DFT results

intermetallic Au2Ag in No. 71 by DFT-PBEsol => density of states within about 0.2 eV of the Fermi energy 0.273 states/eV per atom, Fermi velocity averaged over the Fermi surface 11.59 10⁵ m/s, Hill shear modulus 32.15 GPa, aggregate Young's modulus Y (VRH) 90.26 GPa, Poisson's ratio (Hill) 0.404, polycrystalline longitudinal sound velocity 3.473 km/s
intermetallic TiIrRuCu in No. 47 by r²SCAN+D3(BJ) => density of states within about 0.2 eV of the Fermi energy 0.930 states/eV per atom, Fermi velocity averaged over the Fermi surface 3.307 10⁵ m/s, unscreened plasma energy averaged over polarisation directions 5.408 eV, orientationally averaged ρλ figure of merit 7.720 10⁻¹⁶ Ω m²
TiSnTe4 in P3m1, on the lattice of ZrSnTe4 by rVV10 => density of states within about 0.2 eV of the Fermi energy 0.678 states/eV per atom
intermetallic Ti2Au in No. 139 by HISS => density of states within about 0.2 eV of the Fermi energy 0.264 states/eV per atom, Fermi velocity averaged over the Fermi surface 6.065 10⁵ m/s
HfTiCSb in No. 187, constrained to the HfZrCSb lattice by r²SCAN+D3(BJ)-ATM+SOC => density of states within about 0.2 eV of the Fermi energy 0.605 states/eV per atom
Ga5N4As in No. 119 by DFT-PBEsol => density of states within about 0.2 eV of the Fermi energy 0.092 states/eV per atom, Hill shear modulus 69.42 GPa, aggregate Young's modulus Y (VRH) 180.0 GPa, elastic stiffness constant C11 250.8 GPa, elastic stiffness constant C12 84.72 GPa, elastic stiffness constant C13 116.2 GPa
CdY2Ag in P4/mmm by LDA+SOC => density of states within about 0.2 eV of the Fermi energy 1.041 states/eV per atom, Fermi velocity averaged over the Fermi surface 2.703 10⁵ m/s
zirconium nickel silicide ZrNi2Si2 in No. 139, ε_biax = +2.4% in the (001) plane, all other strains zero by WC => density of states within about 0.2 eV of the Fermi energy 0.566 states/eV per atom
intermetallic AgGaSn2 in No. 123 by WC => density of states within about 0.2 eV of the Fermi energy 0.363 states/eV per atom
Ta2V3C2N3 in No. 187 by DFT (r2SCAN) => density of states within about 0.2 eV of the Fermi energy 0.496 states/eV per atom
LaAg4Zn2 in I4/mmm, on the lattice of LaAg4Al2 by WC => density of states within about 0.2 eV of the Fermi energy 0.490 states/eV per atom
HgBe3Se3Te in No. 156 by DFT (r2SCAN) => density of states within about 0.2 eV of the Fermi energy 0.333 states/eV per atom
In4HgSeTe2 in No. 10 by DFT (r2SCAN) => density of states within about 0.2 eV of the Fermi energy 0.374 states/eV per atom
Ga4N3As in P3m1, -3% uniaxial strain along [1-100] by hybrid DFT (HSE06) => density of states within about 0.2 eV of the Fermi energy 0.042 states/eV per atom, strain energy E_s 8.900 meV atom⁻¹, uniaxial stress σ (positive in tension) -6.886 GPa
strontium silver lithium silicide SrAgLiSi2 in No. 119 by DFT (LDA) => density of states within about 0.2 eV of the Fermi energy 0.331 states/eV per atom
LaZrCo2Si2 in P-3m1 by AM05 => density of states within about 0.2 eV of the Fermi energy 0.815 states/eV per atom
tantalum niobium nitride Ta3NbN4 in No. 187 by hybrid DFT (HSE06) => density of states within about 0.2 eV of the Fermi energy 0.017 states/eV per atom
HfCo2Cu in P4/mmm, on the lattice of HfRh2Cu by optPBE-vdW => density of states within about 0.2 eV of the Fermi energy 0.909 states/eV per atom, Fermi velocity averaged over the Fermi surface 1.770 10⁵ m/s, spin polarization near E_F -86.03 %, maximum atom-resolved spin moment 0.569 μB
intermetallic PtPd in No. 59 by hybrid DFT (HSE06) => density of states within about 0.2 eV of the Fermi energy 1.281 states/eV per atom, Fermi velocity averaged over the Fermi surface 3.394 10⁵ m/s
copper titanium phosphide CuTiP2 in No. 129 by MS-B86bl (remark: doubtful: the average over energy may be far from the value at the Fermi level itself, and can even change the other way) => density of states within about 0.2 eV of the Fermi energy 0.343 states/eV per atom
hexagonal zirconium monoxide by r²SCAN+rVV10 => density of states within about 0.2 eV of the Fermi energy 0.029 states/eV per atom
magnesium yttrium nitride MgY3N in No. 221, ε_biax = +3% in the (001) plane, all other strains zero by hybrid DFT (HSE06) (remark: doubtful: the average over energy may be far from the value at the Fermi level itself, and can even change the other way) => density of states within about 0.2 eV of the Fermi energy 0.573 states/eV per atom
intermetallic BaSrCu2Ga2 in No. 164, constrained to the BaSrPd2Ga2 lattice by SCAN+rVV10 => density of states within about 0.2 eV of the Fermi energy 0.885 states/eV per atom
intermetallic CaLa2Hg3 in No. 123 by r²SCAN+D3(BJ) => density of states within about 0.2 eV of the Fermi energy 0.909 states/eV per atom
scandium titanium aluminum nitride Sc2TiAlN in No. 123 by v2-sregTM => density of states within about 0.2 eV of the Fermi energy 0.668 states/eV per atom
NbH in Cccm by WC => density of states within about 0.2 eV of the Fermi energy 0.288 states/eV per atom, Fermi velocity averaged over the Fermi surface 6.176 10⁵ m/s
TiZrSSe3 in P3m1, on the lattice of TiMoSSe3 by rVV10 => density of states within about 0.2 eV of the Fermi energy 0.347 states/eV per atom
iron manganese boride FeMn3B2 in No. 42, (001) in-plane biaxial strain of +1% by DFT (r2SCAN) => density of states within about 0.2 eV of the Fermi energy 1.039 states/eV per atom, strain energy E_s 2.415 meV atom⁻¹, average in-plane normal stress (+ tensile, − compressive) 3.889 GPa
Ti2W in I4/mmm, -1.5% biaxial strain in the (001) plane by HISS => density of states within about 0.2 eV of the Fermi energy 1.047 states/eV per atom, Fermi velocity averaged over the Fermi surface 3.118 10⁵ m/s, strain energy E_s 4.108 meV atom⁻¹, average in-plane normal stress (+ tensile, − compressive) -2.182 GPa
intermetallic Ti3In in No. 123 by SOGGA => density of states within about 0.2 eV of the Fermi energy 1.662 states/eV per atom, Fermi velocity averaged over the Fermi surface 1.947 10⁵ m/s
Y4Au3Li in P4/mmm, -2.4% biaxial strain in the (001) plane by DFT (r2SCAN) => density of states within about 0.2 eV of the Fermi energy 0.578 states/eV per atom, strain energy E_s 10.57 meV atom⁻¹, average in-plane normal stress (+ tensile, − compressive) -3.013 GPa
palladium tin selenide Pd5SnSe2 in No. 139, (001) in-plane biaxial strain of -3% by r²SCAN+D3(BJ)-ATM => density of states within about 0.2 eV of the Fermi energy 0.335 states/eV per atom, strain energy E_s 17.69 meV atom⁻¹, average in-plane normal stress (+ tensile, − compressive) -5.837 GPa